First-principles data

cubic manganese arsenide Mn$_2$As (F$\bar{4}$3m), (110) slab, film thickness 5.8 Å | SevenNet-l3i5 (machine-learned potential) | specific surface energy 1.83 J/m²
Ti4IrAu (P4/mmm), (101) surface, 11.6 Å film | DFT-PBEsol | specific surface energy 2.31 J/m²
orthorhombic yttrium boride YB (Cmcm), (100) slab, film thickness 3.5 Å | HISS (remark: doubtful: it includes the strain energy of another functional's geometry) | specific surface energy 1.64 J/m²
SrSbO2Cl (P21/m), (010) surface, 4.2 Å film | SevenNet-0 (machine-learned potential) | specific surface energy 0.33 J/m²